Calculated properties

We ran HSE06+D3(BJ) on Hf₂S₇Se₃Zr₃ (P3m1) (with the lattice vectors of Zr₃Pt₂S₇Se₃) and found that its calculated band gap is 0.73 eV.
We ran HSE06 on rock-salt ZnO (Fm-3m) (-1.5% uniaxial strain along [111]) and found that its calculated band gap is 2.73 eV. In the lab, unstrained ZnO (phase not stated) shows a band gap of 3.2 eV (near room temperature).
When Al4SnSiS2 (I-4) is calculated with PBEsol+D3(BJ), the calculated band gap is 0.71 eV.
When Mo₃Se₆TaTe₂ (Cm) (-1% strain applied along the [100] axis) is calculated with rVV10, the calculated band gap is 0.00 eV.
We ran MVS on F₃P (P6₃) (at p = 3 GPa) and found that its calculated band gap is 6.63 eV.
When CoGeSr₂ (R3m) (under uniaxial strain of +2% in the [0001] direction, other dimensions fixed) is calculated with HSE06, the calculated band gap is 0.00 eV.
We ran HSE06 on As₂Ba₂Cd₂O (I4/mmm) (remark: doubtful) and found that its calculated band gap is 0.21 eV.
When Cr7Ge (Pm-3) (+2% biaxial strain in the (111) plane, other dimensions held) is calculated with PBEsol, the calculated band gap is 0.00 eV.
When AlGaIn6N6Sb2 (Cm) (on the lattice of AlGaIn6N6As2) is calculated with HSE06, the calculated band gap is 0.00 eV.
When Pd₈Te (I4/mmm) is calculated with HSE06, the calculated band gap is 0.00 eV.
We ran r2SCAN+D3(BJ) on SSeTe₂W₂ (P3m1) and found that its calculated band gap is 0.59 eV.
When AgAu₂Co₃Sb₆ (R3̄) is calculated with HSE06, the calculated band gap is 0.00 eV.
When Al₂In₃P₃Sb₂ (Imm2) is calculated with vdW-DF-C09, the calculated band gap is 0.53 eV.
We ran HSE06 on AgGaO2 (Pna21) (+1% biaxial strain in the (100) plane, other dimensions held) and found that its calculated band gap is 1.82 eV. In the lab, unstrained AgGaO2 (β, cristobalite structure, Pna21) shows a band gap of 2.18 eV.
We ran r²SCAN on CdF₆Mo (P6₃/mmc) and found that its calculated band gap is 0.00 eV.
We ran HSE06 on Al₆AsGa₂N₆P (Cm) (+2% strain applied along the [100] axis) and found that its calculated band gap is 0.30 eV.